DFT results

## CaMgSb₂(100) surface [#59], t_film = 8.7 Å
r2SCAN results
average nearest-neighbor distance ⟨dNN⟩: 2.908 Å
extent of the slab's atomic coordinates along the surface normal: 6.779 Å
shortest interatomic distance: 2.711 Å

## Au6Ag5Cu [Immm], (001) surface, 18.2 Å film
r2SCAN results
average nearest-neighbor distance ⟨dNN⟩: 2.819 Å
extent of the slab's atomic coordinates along the surface normal: 16.44 Å
shortest interatomic distance: 2.753 Å

## Hf4MoGe3 [I4/mcm], (101) surface, 9.3 Å film
r2SCAN results
average nearest-neighbor distance ⟨dNN⟩: 2.678 Å
extent of the slab's atomic coordinates along the surface normal: 8.076 Å
shortest interatomic distance: 2.495 Å

## ThCr2Si2-type SrCo₂Si₂(100) surface, t_film = 5.8 Å
r2SCAN results
average nearest-neighbor distance ⟨dNN⟩: 2.378 Å
extent of the slab's atomic coordinates along the surface normal: 4.548 Å
shortest interatomic distance: 2.148 Å

## nickel(111) surface, t_film = 18.0 Å
PBEsol results
average nearest-neighbor distance ⟨dNN⟩: 2.438 Å
extent of the slab's atomic coordinates along the surface normal: 15.94 Å
shortest interatomic distance: 2.426 Å

## Sc2PdSi2 [P4/mbm], (100) surface, 9.5 Å film
r2SCAN results
average nearest-neighbor distance ⟨dNN⟩: 2.569 Å
extent of the slab's atomic coordinates along the surface normal: 8.408 Å
shortest interatomic distance: 2.400 Å

## Rh2O3(II)-type Fe2O3 [Pbcn], (100) surface, 13.8 Å film
r2SCAN results
average nearest-neighbor distance ⟨dNN⟩: 1.953 Å
extent of the slab's atomic coordinates along the surface normal: 13.33 Å
shortest interatomic distance: 1.852 Å

## FeCo7 [P-6m2], (11-20) surface, 3.7 Å film
r2SCAN results
average nearest-neighbor distance ⟨dNN⟩: 2.340 Å
extent of the slab's atomic coordinates along the surface normal: 2.511 Å
shortest interatomic distance: 2.286 Å

## CaBi₂O₆(11-20) surface [#162], t_film = 5.5 Å
HSE06 results
average nearest-neighbor distance ⟨dNN⟩: 2.043 Å
extent of the slab's atomic coordinates along the surface normal: 4.698 Å
shortest interatomic distance: 1.943 Å

## ordered In₀.₅Ga₀.₅S(010) surface [#11], t_film = 9.2 Å
HSE06 results
average nearest-neighbor distance ⟨dNN⟩: 2.360 Å
extent of the slab's atomic coordinates along the surface normal: 8.099 Å
shortest interatomic distance: 2.142 Å

## YSc₂Sb₃(100) surface [#139], t_film = 8.4 Å
r2SCAN results
average nearest-neighbor distance ⟨dNN⟩: 2.918 Å
extent of the slab's atomic coordinates along the surface normal: 6.785 Å
shortest interatomic distance: 2.834 Å

## Ti₄WRu₃(110) surface [#123], t_film = 6.5 Å
r2SCAN results
average nearest-neighbor distance ⟨dNN⟩: 2.598 Å
extent of the slab's atomic coordinates along the surface normal: 4.450 Å
shortest interatomic distance: 2.530 Å

## ordered Zr₀.₅Ti₀.₅MoC₂(010) surface [#12], t_film = 4.6 Å
PBEsol results
average nearest-neighbor distance ⟨dNN⟩: 2.073 Å
extent of the slab's atomic coordinates along the surface normal: 3.120 Å
shortest interatomic distance: 2.016 Å

## CeN [Fm-3m], (110) surface, 3.5 Å film
r2SCAN results
average nearest-neighbor distance ⟨dNN⟩: 2.195 Å
extent of the slab's atomic coordinates along the surface normal: 1.856 Å
shortest interatomic distance: 2.195 Å

## Nb₄RhPt₃(110) surface [#123], t_film = 7.9 Å
r2SCAN results
average nearest-neighbor distance ⟨dNN⟩: 2.746 Å
extent of the slab's atomic coordinates along the surface normal: 5.977 Å
shortest interatomic distance: 2.697 Å

## TlHfS2Cl [P21/m], (010) surface, 12.8 Å film
HSE06 results
average nearest-neighbor distance ⟨dNN⟩: 2.532 Å
extent of the slab's atomic coordinates along the surface normal: 14.40 Å
shortest interatomic distance: 2.316 Å

## ordered Hf₀.₅Ti₀.₅Ni(010) surface [#11], t_film = 9.9 Å
r2SCAN results
average nearest-neighbor distance ⟨dNN⟩: 2.458 Å
extent of the slab's atomic coordinates along the surface normal: 7.895 Å
shortest interatomic distance: 2.382 Å

## SrRuSi₃(100) surface [#107], t_film = 6.3 Å
r2SCAN results
average nearest-neighbor distance ⟨dNN⟩: 2.542 Å
extent of the slab's atomic coordinates along the surface normal: 4.440 Å
shortest interatomic distance: 2.304 Å

## Ta₄NbGe₃(001) surface [#140], t_film = 11.4 Å
r2SCAN results
average nearest-neighbor distance ⟨dNN⟩: 2.644 Å
extent of the slab's atomic coordinates along the surface normal: 9.804 Å
shortest interatomic distance: 2.595 Å

## TiAl3, (111) film, about 9 Å thick, with Pt for the outermost Al
PBEsol results
average nearest-neighbor distance ⟨dNN⟩: 2.630 Å
distance between the outermost atomic planes: 6.929 Å
minimum distance d_min from a substitution site to any atom in the rest of the slab: 2.596 Å

## CaPtAl(100) surface [#129], t_film = 10.5 Å
r2SCAN results
average nearest-neighbor distance ⟨dNN⟩: 2.685 Å
extent of the slab's atomic coordinates along the surface normal: 8.374 Å
shortest interatomic distance: 2.431 Å

## AuGa(11-20) surface [#194], t_film = 9.6 Å
r2SCAN results
average nearest-neighbor distance ⟨dNN⟩: 2.615 Å
extent of the slab's atomic coordinates along the surface normal: 7.591 Å
shortest interatomic distance: 2.583 Å

## UCoAs₂(100) surface [#129], t_film = 7.8 Å
PBEsol results
average nearest-neighbor distance ⟨dNN⟩: 2.527 Å
extent of the slab's atomic coordinates along the surface normal: 6.110 Å
shortest interatomic distance: 2.307 Å

## Lu₃Ru₂Ge₃(110) surface [#63], t_film = 7.8 Å
r2SCAN results
average nearest-neighbor distance ⟨dNN⟩: 2.558 Å
extent of the slab's atomic coordinates along the surface normal: 6.876 Å
shortest interatomic distance: 2.396 Å